{"compound": "α-cristobalite SiO2(101) with 4.9 Q3 silanols (single Si-OH) per nm²", "system": "reaction O-Ru(C5H5)* + H2O → O-Ru(OH)* + CpH (co-reactant's ligand exchange; following O-H* + RuCp2 → O-Ru(C5H5)* + CpH; the grafted Ru is bonded to one O and one OH of the surface), cell cross-section 1.63 nm² parallel to the surface", "method": "transition-state theory on r²SCAN+rVV10", "remark": "this method missed its lab check on barriers; a lower path may exist; a spin crossing wasn't calculated; the products lie above the transition state", "decadic logarithm of the rate per available site in 1/s, from the gas phase over the barrier, at 1 Torr and 200 °C": -1.4, "decadic logarithm of the rate per available site in 1/s, from the gas phase over the barrier, at 1 Torr and 300 °C": -1.0, "decadic logarithm of the rate per available site in 1/s, from the gas phase over the barrier, at 1 Torr and 400 °C": -0.7, "lg(k/s⁻¹), adsorbed state → TS, at 100 °C": -3.4, "lg(k/s⁻¹), adsorbed state → TS, at 200 °C": -0.2, "lg(k/s⁻¹), adsorbed state → TS, at 300 °C": 1.9}
{"compound": "2×1-reconstructed Si(001), otherwise Cl-terminated", "system": "reaction C2H2(g) → C2H2* (addition to dangling bonds; one C atom bonds to each site) at the two atoms of one dimer (bare Ge and bare Ge), cell cross-section 2.36 nm² parallel to the surface", "method": "transition-state theory on HSE06-D3(BJ)//r²SCAN+rVV10", "remark": "r2SCAN+rVV10 missed its lab check on barriers", "decadic logarithm of the rate per available site in 1/s, from the gas phase over the barrier, at 1 Torr and 1000 °C": 4.6, "lg(k/s⁻¹), adsorbed state → TS, at 400 °C": 10.4, "lg(k/s⁻¹), adsorbed state → TS, at 600 °C": 10.8, "lg(k/s⁻¹), adsorbed state → TS, at 800 °C": 11.1, "lg(k/s⁻¹), adsorbed state → TS, at 1000 °C": 11.3}
{"compound": "Si(111), with one H on each top Si atom", "system": "reaction Si-H* + AlMe3 → Si-AlMe2* + CH4 (ligand exchange on a hydrogen-ended surface), 1.15 nm² cell", "method": "transition-state theory on HSE06-D3(BJ)//r²SCAN+rVV10", "remark": "not checked against measurements", "decadic logarithm of the rate of passage over the barrier (s⁻¹ per empty site) starting from gas at 1 Torr and 100 °C": -7.1, "decadic logarithm of the rate of passage over the barrier (s⁻¹ per empty site) starting from gas at 1 Torr and 200 °C": -5.5, "decadic logarithm of the rate of passage over the barrier (s⁻¹ per empty site) starting from gas at 1 Torr and 300 °C": -4.5, "decadic logarithm of the rate of passage over the barrier (s⁻¹ per empty site) starting from gas at 1 Torr and 400 °C": -3.8, "log10(kf/s⁻¹) at 100 °C starting from the adsorbed pre-reaction complex": -2.3, "log10(kf/s⁻¹) at 200 °C starting from the adsorbed pre-reaction complex": 0.7}